Simulation summary

HSE06 on r2SCAN geometries predicts that an In atom (neighbours O at 2.11, 2.21, 2.23, 2.24 and 2.26 Å; nearest metal Zn at 2.96 Å; 1.99 Å from the defect) at an O vacancy holding one H (charge 0; as H on metal; the missing O was bonded to 3 In; nearest metals In at 1.8 Å, In at 2.0 Å, In at 2.2 Å, Zn at 3.1 Å and Zn at 3.3 Å) in amorphous InGaZnO4 of low density (4.75 g/cm³) (remark: a learned potential made the glass; it may ionize in a larger cell; this form is never the stable one in HSE06) has a s contribution to the local spin moment in the PAW sphere of 0.057 electrons, an on-site p spin magnetisation within the PAW radius of 0.039 electrons and a d-projected spin population within the atomic PAW sphere of 0.011 electrons.